Calculated properties

Q: What does PET-MAD (a learned potential, unrelaxed) give for S_i in the a-Ti$_{0.50}$Si$_{0.50}$ layer of a contact to Si (site 1, coordination 1 Ti + 5 Si, wide sample #4)?
A: The segregation energy from the bulk is -0.00315 eV.